DFT results

## TiZr3N4 in I4/mmm, substitutional Hf on the Zr site (site 1 of 2), 16.7% Hf-doped
optB86b-vdW results
electronic density of states near the Fermi level (within about 0.4 eV): 0.390 states/eV per atom

## Cu3Au2 in P4/m, substitutional Ni on the Au site, site fraction 1/12
DFT-r2SCAN results
electronic density of states near the Fermi level (within about 0.4 eV): 0.283 states/eV per atom

## Rh8CaSr3 in Cm
HSE12s results
remark: doubtful: the average over energy may be far from the value at the Fermi level itself, and can even change the other way
electronic density of states near the Fermi level (within about 0.4 eV): 0.580 states/eV per atom

## Zn3Sr4Ge in Pmm2
SOGGA11 results
electronic density of states near the Fermi level (within about 0.4 eV): 0.732 states/eV per atom

## VTi7Si8 in Pmmm
DFT-r2SCAN results
electronic density of states near the Fermi level (within about 0.4 eV): 0.594 states/eV per atom

## Rh3Ga4 in R-3m, neutral Ga vacancy (11-fold site), 28-atom cell
DFT-r2SCAN results
electronic density of states near the Fermi level (within about 0.4 eV): 0.427 states/eV per atom

## Ag2SrSi2 in I4/mmm
DFT-PBEsol results
electronic density of states near the Fermi level (within about 0.4 eV): 0.304 states/eV per atom

## Sn3In5Au4 in R3m, substitutional Cd on the In site (site 1 of 5), 6.67% Cd-doped
DFT-r2SCAN results
electronic density of states near the Fermi level (within about 0.4 eV): 0.342 states/eV per atom

## CoFeCuGe2 in Pmma
DFT-PBEsol results
electronic density of states near the Fermi level (within about 0.4 eV): 0.662 states/eV per atom
Voigt–Reuss–Hill shear modulus: 97.64 GPa
modulus of elasticity (Hill average): 250.2 GPa
Poisson's ratio (Voigt–Reuss–Hill average): 0.281

## VCr2Mn3 in P4/mmm
rVV10 results
electronic density of states near the Fermi level (within about 0.4 eV): 1.351 states/eV per atom

## Mo2Nb5Ti5 in C2/m, neutral Ti-site vacancy (next to 6 Mo, 6 Nb and 2 Ti), periodic cell with 36 atoms
HISS results
electronic density of states near the Fermi level (within about 0.4 eV): 0.975 states/eV per atom

## GaW2Si3 in P4mm, neutral W-site vacancy (next to 4 Ga and 6 Si), periodic cell with 24 atoms
revTPSS results
electronic density of states near the Fermi level (within about 0.4 eV): 0.397 states/eV per atom

## W2Nb2STe7 in P3m1
OFR2 results
electronic density of states near the Fermi level (within about 0.4 eV): 0.493 states/eV per atom

## cubic rhenium(VI) oxide, substitutional P on the O site, site fraction 1/24
AM05 results
electronic density of states near the Fermi level (within about 0.4 eV): 0.282 states/eV per atom

## W3Mo5 in Pmm2, Cr substituting for Mo (site 4 of 5), 20% Cr
DFT (LDA) results
electronic density of states near the Fermi level (within about 0.4 eV): 0.646 states/eV per atom

## Sn2IrZr6 in P-62m, substitutional Ga on the Sn site, site fraction 1/6
N12 results
electronic density of states near the Fermi level (within about 0.4 eV): 1.015 states/eV per atom